Crystal	Symmetry	Functional	net spin moment [Bohr magnetons per atom]
BeIn2S4	Pnma	r2SCANh	0.00